DFT results

With SevenNet-l3i5 (machine-learned potential), we obtain for V₂InO₄ in Fd3̄m, cubic (remark: not the ground state) a shear modulus (VRH average) of 22.30 GPa, a VRH Young's modulus of 63.66 GPa, an elastic tensor component C11 of 163.6 GPa, an elastic tensor component C12 of 136.8 GPa, an elastic tensor component C44 of 31.39 GPa and a polycrystalline Poisson's ratio ν (Hill average) of 0.427.
With DFT-PBE, we obtain for a sheet of GeTe (germanium(II) telluride) a VBM depth below vacuum of 4.24 eV.
Calculations on AuVO₂ in R3̄m, rhombohedral (ferromagnetic (0001) sheets with alternating magnetization) with DFT (LDA) yield a calculated bandgap of 0.00 eV.
Calculations on BiAs₃Se₂Te₄ in Imm2, orthorhombic with DFT-PBE yield an electronic density of states near the Fermi level (within about 0.2 eV) of 0.560 states/eV per atom.
Calculations on RuNi₃Ge₂Si₂ in Pm, monoclinic with DFT-PBEsol yield an E_f of -0.48 eV/atom.
Calculations on Pb₂SnTiO₆ in P4/mmm, tetragonal with revPBE (remark: doubtful) yield a harmonic average of the effective mass of holes over crystal directions of 1.504 m0.
Calculations on InAlO₃ in R32, rhombohedral with DFT-PBE yield an elastic tensor component C33 of 283.3 GPa, an elastic tensor component C44 of 74.68 GPa, a polycrystalline Poisson's ratio ν (Hill average) of 0.305, a longitudinal sound speed in the polycrystalline material of 7.176 km s⁻¹, a transverse wave speed cT in a polycrystalline solid of 3.804 km s⁻¹ and a Debye temperature from elastic constants of 570.8 K.
Calculations on cassiterite (tin(IV) oxide) (+3% strain along [001], no Poisson relaxation) with SevenNet-0 (machine-learned potential) yield a lowest zone-center optical phonon frequency (negative if imaginary) of 125.9 cm-1.
With MACE-MPA-0 (machine-learned potential), we obtain for Li₂Fe₃TeO₈ in P6₃mc, hexagonal (under biaxial strain of +2.25% in the (0001) plane, other dimensions fixed) a total energy per atom referenced to zero strain of 8.839 meV atom⁻¹ and an average in-plane normal stress (+ tensile, − compressive) of 5.432 GPa.
Calculations on Sn2S3Se in P3m1 (at 2 GPa) with PBE+D3(BJ) (remark: without LO-TO splitting) yield a highest phonon wavenumber at q = 0 (without LO–TO splitting) of 341 cm-1.
With SevenNet-l3i5 (machine-learned potential), we obtain for MgZnGe2O6 in C2/c a lowest zone-center optical phonon frequency (negative if imaginary) of 86.04 cm-1.
With optB88-vdW, we obtain for Pd2NiSi6 in Immm a volume per atom of 15.6 Å³/atom.